## P6/mmm LaCu2(0001) on Pbcm PbO(100)
r2SCAN+rVV10 results
remark: this method failed a lab check: work of separation
separation work: 0.710 J/m2

## Sn2Cd2As3N (#5), (110) surface
DFT (r2SCAN) results
surface formation energy: 0.6 J/m2

## LiPd(10-11) on a Cu(110) substrate, fit 3
r2SCAN+rVV10 results
separation work: 2.57 J/m2
minimum distance across the interface d_min: 2.38 Å
Φ(LiPd) − Φ(Cu): -0.868 eV

## Mg2Si(110) on a c-BN(110) substrate
r2SCAN+rVV10 results
separation work: 0.796 J/m2
minimum distance across the interface d_min: 2.14 Å
interface dipole: -1.13 eV

## CuInO2(01-12) with an AlSb(110) overlayer
r2SCAN+rVV10 with HSE06 band edges results
valence band discontinuity ΔEv (positive if higher in AlSb): 1.42 eV
conduction band discontinuity ΔEc (positive if higher in AlSb): 1.29 eV

## zirconium tin carbide MAX phase (#194)
r2SCAN+rVV10 results
shear modulus μ: 89 GPa
modulus of elasticity in tension: 220 GPa
measured: Young's modulus 178 GPa (211 MAX phase)

## CaCd2As2(0001) with a K3OI(100) overlayer
r2SCAN+rVV10 with HSE06 band edges results
valence band discontinuity ΔEv (positive if higher in K3OI): -1.45 eV
conduction band discontinuity ΔEc (positive if higher in K3OI): 0.00419 eV

## Ir5CrMg2B2 (#127)
DFT (r2SCAN) results
computed energy gap: 0.0 eV

## CuSe2(101) on a Cu2SnTe3(010) substrate
r2SCAN+rVV10 results
separation work: 0.457 J/m2
minimum distance across the interface d_min: 2.41 Å
Φ(CuSe2) − Φ(Cu2SnTe3): 0.724 eV

## Ti3N2 (#167), (11-20) surface
DFT (r2SCAN) results
surface formation energy: 2.7 J/m2

## MgGa2SnN4 (Pmn21)
r2SCAN+rVV10 results
mean atomic volume: 12 A^3/atom

## Pm-3n V3Sb(100) on P63/m Nb3Te4(10-10)
r2SCAN+rVV10 results
separation work: 1.94 J/m2
minimum distance across the interface d_min: 2.50 Å